Compound & Symmetry & Case & Functional & Remark & Result \\
\hline
Nd₆WO₁₂ & R3̄ & temperature: 300, mass of: Nd, mass: 114.8 & Boltzmann equation in r²SCAN, with Nd's mass set to 114.8 & - & directionally averaged κL at 300 K from the r2SCAN phonon BTE with one element's mass altered 4.10 W/m·K; maximum directional κL at 300 K from the r2SCAN phonon Boltzmann transport equation with one element's mass modified 4.85 W/m·K; lattice thermal conductivity along the least conductive direction at 300 K (BTE, r2SCAN, one element's atomic mass modified) 3.73 W/m·K; r2SCAN-BTE phonon thermal conductivity anisotropy factor (highest/lowest direction) at 300 K after changing the atomic mass of one element 1.30; mean phonon thermal conductivity of the isotopically pure crystal at 300 K from the Boltzmann transport equation in r2SCAN, with the mass of one element altered 4.12 W/m·K; mean fractional linewidth ⟨Γ/ω⟩ at T = 300 K from the phonon BTE (r2SCAN, one element assigned a different mass) 2.63 % \\
Ge2Si4As & P-3m1 & temperature: 300, mass of: As, mass: 30.0 & Boltzmann equation in r²SCAN+D4, with As's mass set to 30 & - & directionally averaged κL at 300 K from the r2SCAN phonon BTE with one element's mass altered 38.53 W/m·K; maximum directional κL at 300 K from the r2SCAN phonon Boltzmann transport equation with one element's mass modified 55.75 W/m·K; lattice thermal conductivity along the least conductive direction at 300 K (BTE, r2SCAN, one element's atomic mass modified) 4.09 W/m·K; r2SCAN-BTE phonon thermal conductivity anisotropy factor (highest/lowest direction) at 300 K after changing the atomic mass of one element 13.62; mean phonon thermal conductivity of the isotopically pure crystal at 300 K from the Boltzmann transport equation in r2SCAN, with the mass of one element altered 44.78 W/m·K; mean fractional linewidth ⟨Γ/ω⟩ at T = 300 K from the phonon BTE (r2SCAN, one element assigned a different mass) 0.30 % \\
Cs₂AgIn₂GaTe₆ & C2/c & temperature: 300, mass of: Ga, mass: 114.8 & Boltzmann equation in r²SCAN, with Ga's mass set to 114.8 & - & directionally averaged κL at 300 K from the r2SCAN phonon BTE with one element's mass altered 0.35 W/m·K; maximum directional κL at 300 K from the r2SCAN phonon Boltzmann transport equation with one element's mass modified 0.42 W/m·K; lattice thermal conductivity along the least conductive direction at 300 K (BTE, r2SCAN, one element's atomic mass modified) 0.22 W/m·K; r2SCAN-BTE phonon thermal conductivity anisotropy factor (highest/lowest direction) at 300 K after changing the atomic mass of one element 1.87; mean phonon thermal conductivity of the isotopically pure crystal at 300 K from the Boltzmann transport equation in r2SCAN, with the mass of one element altered 0.35 W/m·K; mean fractional linewidth ⟨Γ/ω⟩ at T = 300 K from the phonon BTE (r2SCAN, one element assigned a different mass) 3.35 % \\
BePo & P6₃mc & temperature: 300, mass of: Po, mass: 127.6 & Boltzmann equation in r²SCAN, with Po's mass set to 127.6 & - & directionally averaged κL at 300 K from the r2SCAN phonon BTE with one element's mass altered 72.10 W/m·K; maximum directional κL at 300 K from the r2SCAN phonon Boltzmann transport equation with one element's mass modified 72.32 W/m·K; lattice thermal conductivity along the least conductive direction at 300 K (BTE, r2SCAN, one element's atomic mass modified) 71.65 W/m·K; r2SCAN-BTE phonon thermal conductivity anisotropy factor (highest/lowest direction) at 300 K after changing the atomic mass of one element 1.01; mean phonon thermal conductivity of the isotopically pure crystal at 300 K from the Boltzmann transport equation in r2SCAN, with the mass of one element altered 72.10 W/m·K; mean fractional linewidth ⟨Γ/ω⟩ at T = 300 K from the phonon BTE (r2SCAN, one element assigned a different mass) 0.33 % \\
CuAu-ordered GaAlN2 & P-4m2 & temperature: 300, mass of: Al, mass: 69.7 & Boltzmann equation in r²SCAN, with Al's mass set to 69.7 & - & directionally averaged κL at 300 K from the r2SCAN phonon BTE with one element's mass altered 225.89 W/m·K; maximum directional κL at 300 K from the r2SCAN phonon Boltzmann transport equation with one element's mass modified 230.98 W/m·K; lattice thermal conductivity along the least conductive direction at 300 K (BTE, r2SCAN, one element's atomic mass modified) 215.72 W/m·K; r2SCAN-BTE phonon thermal conductivity anisotropy factor (highest/lowest direction) at 300 K after changing the atomic mass of one element 1.07; mean phonon thermal conductivity of the isotopically pure crystal at 300 K from the Boltzmann transport equation in r2SCAN, with the mass of one element altered 284.76 W/m·K; mean fractional linewidth ⟨Γ/ω⟩ at T = 300 K from the phonon BTE (r2SCAN, one element assigned a different mass) 0.18 % \\
MgGeN₂ & I4̄2d & temperature: 300, mass of: Ge, mass: 28.1 & Boltzmann equation in r²SCAN+rVV10, with Ge's mass set to 28.1 & - & directionally averaged κL at 300 K from the r2SCAN phonon BTE with one element's mass altered 87.38 W/m·K; maximum directional κL at 300 K from the r2SCAN phonon Boltzmann transport equation with one element's mass modified 89.25 W/m·K; lattice thermal conductivity along the least conductive direction at 300 K (BTE, r2SCAN, one element's atomic mass modified) 86.45 W/m·K; r2SCAN-BTE phonon thermal conductivity anisotropy factor (highest/lowest direction) at 300 K after changing the atomic mass of one element 1.03; mean phonon thermal conductivity of the isotopically pure crystal at 300 K from the Boltzmann transport equation in r2SCAN, with the mass of one element altered 96.35 W/m·K; mean fractional linewidth ⟨Γ/ω⟩ at T = 300 K from the phonon BTE (r2SCAN, one element assigned a different mass) 0.30 % \\
CaPtO3 & Cmcm & temperature: 300, mass of: Pt, mass: 103.0 & Boltzmann equation in r²SCAN, with Pt's mass set to 103 & - & directionally averaged κL at 300 K from the r2SCAN phonon BTE with one element's mass altered 26.77 W/m·K; maximum directional κL at 300 K from the r2SCAN phonon Boltzmann transport equation with one element's mass modified 45.03 W/m·K; lattice thermal conductivity along the least conductive direction at 300 K (BTE, r2SCAN, one element's atomic mass modified) 13.21 W/m·K; r2SCAN-BTE phonon thermal conductivity anisotropy factor (highest/lowest direction) at 300 K after changing the atomic mass of one element 3.41; mean phonon thermal conductivity of the isotopically pure crystal at 300 K from the Boltzmann transport equation in r2SCAN, with the mass of one element altered 27.24 W/m·K; mean fractional linewidth ⟨Γ/ω⟩ at T = 300 K from the phonon BTE (r2SCAN, one element assigned a different mass) 0.68 % \\
MgZnS₂ & P4̄m2 & temperature: 300, mass of: Zn, mass: 24.3 & Boltzmann equation in r²SCAN+rVV10, with Zn's mass set to 24.3 & - & directionally averaged κL at 300 K from the r2SCAN phonon BTE with one element's mass altered 33.99 W/m·K; maximum directional κL at 300 K from the r2SCAN phonon Boltzmann transport equation with one element's mass modified 35.38 W/m·K; lattice thermal conductivity along the least conductive direction at 300 K (BTE, r2SCAN, one element's atomic mass modified) 31.21 W/m·K; r2SCAN-BTE phonon thermal conductivity anisotropy factor (highest/lowest direction) at 300 K after changing the atomic mass of one element 1.13; mean phonon thermal conductivity of the isotopically pure crystal at 300 K from the Boltzmann transport equation in r2SCAN, with the mass of one element altered 35.71 W/m·K; mean fractional linewidth ⟨Γ/ω⟩ at T = 300 K from the phonon BTE (r2SCAN, one element assigned a different mass) 0.68 % \\
YScH2O2 & P-4m2 & temperature: 300, mass of: Sc, mass: 88.9 & Boltzmann equation in r²SCAN, with Sc's mass set to 88.9 & - & directionally averaged κL at 300 K from the r2SCAN phonon BTE with one element's mass altered 9.61 W/m·K; maximum directional κL at 300 K from the r2SCAN phonon Boltzmann transport equation with one element's mass modified 10.03 W/m·K; lattice thermal conductivity along the least conductive direction at 300 K (BTE, r2SCAN, one element's atomic mass modified) 8.78 W/m·K; r2SCAN-BTE phonon thermal conductivity anisotropy factor (highest/lowest direction) at 300 K after changing the atomic mass of one element 1.14; mean phonon thermal conductivity of the isotopically pure crystal at 300 K from the Boltzmann transport equation in r2SCAN, with the mass of one element altered 9.62 W/m·K; mean fractional linewidth ⟨Γ/ω⟩ at T = 300 K from the phonon BTE (r2SCAN, one element assigned a different mass) 2.90 % \\
Mg₆As₃P & P3̄m1 & temperature: 300, mass of: P, mass: 75.0 & Boltzmann equation in r²SCAN+rVV10, with P's mass set to 75 & - & directionally averaged κL at 300 K from the r2SCAN phonon BTE with one element's mass altered 1.26 W/m·K; maximum directional κL at 300 K from the r2SCAN phonon Boltzmann transport equation with one element's mass modified 1.39 W/m·K; lattice thermal conductivity along the least conductive direction at 300 K (BTE, r2SCAN, one element's atomic mass modified) 1.19 W/m·K; r2SCAN-BTE phonon thermal conductivity anisotropy factor (highest/lowest direction) at 300 K after changing the atomic mass of one element 1.17; mean phonon thermal conductivity of the isotopically pure crystal at 300 K from the Boltzmann transport equation in r2SCAN, with the mass of one element altered 1.27 W/m·K; mean fractional linewidth ⟨Γ/ω⟩ at T = 300 K from the phonon BTE (r2SCAN, one element assigned a different mass) 6.26 % \\
AcHO & F-43m & temperature: 300, mass of: H, mass: 19.0 & Boltzmann equation in r²SCAN, with H's mass set to 19 & - & directionally averaged κL at 300 K from the r2SCAN phonon BTE with one element's mass altered 15.35 W/m·K; maximum directional κL at 300 K from the r2SCAN phonon Boltzmann transport equation with one element's mass modified 15.35 W/m·K; lattice thermal conductivity along the least conductive direction at 300 K (BTE, r2SCAN, one element's atomic mass modified) 15.35 W/m·K; r2SCAN-BTE phonon thermal conductivity anisotropy factor (highest/lowest direction) at 300 K after changing the atomic mass of one element 1.00; mean phonon thermal conductivity of the isotopically pure crystal at 300 K from the Boltzmann transport equation in r2SCAN, with the mass of one element altered 15.36 W/m·K; mean fractional linewidth ⟨Γ/ω⟩ at T = 300 K from the phonon BTE (r2SCAN, one element assigned a different mass) 2.14 % \\
TcAlSi & P4/nmm & temperature: 300, grain: 20, mass of: Tc, mass: 55.0 & Boltzmann equation in r²SCAN, with Tc's mass set to 55 & - & directionally averaged κL at 300 K from the r2SCAN phonon BTE with one element's mass altered 40.30 W/m·K; maximum directional κL at 300 K from the r2SCAN phonon Boltzmann transport equation with one element's mass modified 46.43 W/m·K; lattice thermal conductivity along the least conductive direction at 300 K (BTE, r2SCAN, one element's atomic mass modified) 28.03 W/m·K; r2SCAN-BTE phonon thermal conductivity anisotropy factor (highest/lowest direction) at 300 K after changing the atomic mass of one element 1.66; mean phonon thermal conductivity of the isotopically pure crystal at 300 K from the Boltzmann transport equation in r2SCAN, with the mass of one element altered 41.78 W/m·K; mean fractional linewidth ⟨Γ/ω⟩ at T = 300 K from the phonon BTE (r2SCAN, one element assigned a different mass) 0.30 % \\
Ca₂Pr₃As₄Br & R3̄m & temperature: 300, mass of: Ca, mass: 173.0 & Boltzmann equation in r²SCAN+rVV10, with Ca's mass set to 173 & without scattering by electrons & directionally averaged κL at 300 K from the r2SCAN phonon BTE with one element's mass altered 2.95 W/m·K; maximum directional κL at 300 K from the r2SCAN phonon Boltzmann transport equation with one element's mass modified 3.87 W/m·K; lattice thermal conductivity along the least conductive direction at 300 K (BTE, r2SCAN, one element's atomic mass modified) 1.13 W/m·K; r2SCAN-BTE phonon thermal conductivity anisotropy factor (highest/lowest direction) at 300 K after changing the atomic mass of one element 3.43; mean phonon thermal conductivity of the isotopically pure crystal at 300 K from the Boltzmann transport equation in r2SCAN, with the mass of one element altered 3.00 W/m·K; a-axis lattice thermal conductivity κ_lat at 300 K with mass substitution on one element (r2SCAN, phonon BTE) 3.87 W/m·K \\
K₂TlAsTe₃ & P2₁3 & temperature: 300, mass of: K, mass: 132.9 & Boltzmann equation in r²SCAN+rVV10, with K's mass set to 132.9 & - & directionally averaged κL at 300 K from the r2SCAN phonon BTE with one element's mass altered 0.31 W/m·K; maximum directional κL at 300 K from the r2SCAN phonon Boltzmann transport equation with one element's mass modified 0.31 W/m·K; lattice thermal conductivity along the least conductive direction at 300 K (BTE, r2SCAN, one element's atomic mass modified) 0.31 W/m·K; r2SCAN-BTE phonon thermal conductivity anisotropy factor (highest/lowest direction) at 300 K after changing the atomic mass of one element 1.00; mean phonon thermal conductivity of the isotopically pure crystal at 300 K from the Boltzmann transport equation in r2SCAN, with the mass of one element altered 0.31 W/m·K; mean fractional linewidth ⟨Γ/ω⟩ at T = 300 K from the phonon BTE (r2SCAN, one element assigned a different mass) 5.00 % \\
Zn2PN3 & Cmc21 & temperature: 300, mass of: P, mass: 65.4 & Boltzmann equation in r²SCAN, with P's mass set to 65.4 & - & directionally averaged κL at 300 K from the r2SCAN phonon BTE with one element's mass altered 30.20 W/m·K; maximum directional κL at 300 K from the r2SCAN phonon Boltzmann transport equation with one element's mass modified 33.54 W/m·K; lattice thermal conductivity along the least conductive direction at 300 K (BTE, r2SCAN, one element's atomic mass modified) 28.48 W/m·K; r2SCAN-BTE phonon thermal conductivity anisotropy factor (highest/lowest direction) at 300 K after changing the atomic mass of one element 1.18; mean phonon thermal conductivity of the isotopically pure crystal at 300 K from the Boltzmann transport equation in r2SCAN, with the mass of one element altered 31.28 W/m·K; mean fractional linewidth ⟨Γ/ω⟩ at T = 300 K from the phonon BTE (r2SCAN, one element assigned a different mass) 1.19 % \\
Y₂MgHf₆O₁₆ & R3̄ & temperature: 300, grain: 20, mass of: Y, mass: 178.5 & Boltzmann equation in r²SCAN, with Y's mass set to 178.5 & - & directionally averaged κL at 300 K from the r2SCAN phonon BTE with one element's mass altered 3.55 W/m·K; mean phonon thermal conductivity of the isotopically pure crystal at 300 K from the Boltzmann transport equation in r2SCAN, with the mass of one element altered 3.55 W/m·K; mean fractional linewidth ⟨Γ/ω⟩ at T = 300 K from the phonon BTE (r2SCAN, one element assigned a different mass) 3.90 %; relative coherence contribution to the lattice thermal conductivity at 300 K (BTE, r2SCAN, one element's mass changed) 19.00 %; r2SCAN BTE 4ph share of heat-carrying phonon scattering at T = 300 K with mass substitution on one element 5.0 %; κ-weighted median phonon MFP at 300 K with mass substitution on one element (Boltzmann transport, r2SCAN meta-GGA) 30.9 nm \\